crystal, space group, case, functional, remark, result
(11-1)-oriented M'-type TbTaO4 surface, -, -, r²SCAN, -, surface energy 0.98 J/m2
In1 N2 Sc3, "P63/mmc, #194", P_i defect, r²SCAN, -, binding energy of one added P atom -1.37 eV; volume that one added P atom takes up 9.9 Å³; change of the cell's net moment with one P atom added 0.00 μB
B2 TiBe, -, -, GGA-PBEsol, -, volume 12.3 Å³/atom
Li2PdSb, F-43m, (110) surface, r²SCAN, -, adsorption energy of whole H2O in r2SCAN -0.92 eV
(11-21)-oriented Ga1 Pt1 Zr1 surface, "P-62c, #190", -, r²SCAN, -, surface energy 1.92 J/m2
MgSbO2Cl, P21/m, -, "r2SCAN+rVV10, averaged at 300 K", -, mean hole mass 1.15 mₑ
Ca2 Pt2 Zn1, "Immm, #71", -, r2SCAN+rVV10, -, net moment 0.00 μB/atom
Tb2TeS, P63/mmc, -, r²SCAN, 4f moments left out, net moment 0.00 μB/atom